DFT results

r2SCAN on HSE06 geometries run on wurtzite OZn, Zn-site Ag complexed with Zn-site Ga (AgZn–GaZn), charge +1, spin 1/2, about C1 symmetry, nucleus: Zn with 4 O at 1.96 to 1.99 Å, 3.08 Å from the atom with the most spin finished: eQV_zz/h (⁶⁷Zn) = 6.95 MHz, integrated spin magnetization in the atom's Voronoi volume = 0.007 electrons
DD-PBE0 on HSE06 geometries run on beta-Ga2O3 in C2/m, Ge on Ga's site next to Zn on Ga's site, charge +1, spin 1/2, on the Ga site with 4 O at a mean 1.84 Å and the Ga site with 4 O at a mean 1.84 Å, about C1 symmetry, nucleus: Zn with 4 O at 1.87 to 2.01 Å, part of the defect, 2.01 Å from the atom with the most spin finished: eQV_zz/h (⁶⁷Zn) = -26.8 MHz, integrated spin magnetization in the atom's Voronoi volume = 0.003 electrons
r2SCAN on HSE06 geometries run on InGaZnO4 in P2/m, Ga on Zn's site next to Li on Zn's site, Ga and Zn ordered in rows, charge +1, spin 1/2, about C1 symmetry, nucleus: Zn with 4 O at 1.96 to 2.04 Å, 2.04 Å from the atom with the most spin finished: eQV_zz/h (⁶⁷Zn) = 12.6 MHz, integrated spin magnetization in the atom's Voronoi volume = 0.003 electrons